Simulation summary

reaction Ru(CH2CHCH2)2(cod)* → Ru(CH2CHCH2)(CH2CHCH)(cod)* + H* on Ru(0001) precovered with 10.1 H per nm², 1.59 nm² cell, cod: 1,5-cyclooctadiene; rev-vdW-DF2 (remark: the search may have missed a lower arrangement of the layer; the barrier may be too low, as DFT didn't follow the whole path); breaking C-H bond distance at the TS 1.51 Å; rigid-slab imaginary frequency at the first-order saddle point, given as a positive number 397 1/cm; net adsorbate charge at the transition state from Bader analysis -0.38 e; change in forward activation energy on including zero-point energy -0.25 eV
H-elimination step cyclo[CH$_2$CH$_2$CH$_2$CH$_2$CH$_2$CH]* → cyclo[CH$_2$CH$_2$CH$_2$CH$_2$CHCH]* + H* on an Rh(100) slab; rev-vdW-DF2; breaking C-H bond distance at the TS 1.51 Å; rigid-slab imaginary frequency at the first-order saddle point, given as a positive number 775 1/cm; net adsorbate charge at the transition state from Bader analysis -0.02 e; change in forward activation energy on including zero-point energy -0.12 eV